Calculated properties

When a surface Hf atom (bonded to 6 O, and to O of the adsorbate; 1.6 Å below the adsorbate-free surface's top heavy atom; one of 2 alike) beside the adsorbed product of the step O-Hf(OMe)3* + H2O → O-Hf(OH)(OMe)2* + MeOH (earlier: Hf(OMe)4 monomer binds at O-H and loses OMe as MeOH) on HfO<sub>2</sub>(-111) (monoclinic, hydroxylated, 2.3 terminal OH nm⁻² + 2.3 bridging OH nm⁻²) (coverage 0.76 per nm²) is calculated with PBEsol ΔSCF on r²SCAN+rVV10 geometries (remark: its lab check passed, but had no case like this; its calibration, in a metal, may not carry over; the product may have lower forms; less sure for a transition metal in a compound), the Hf 4f7/2 binding energy (referenced to the vacuum level of the adsorbate-free surface, calibrated to one measured line) is 21.13 eV.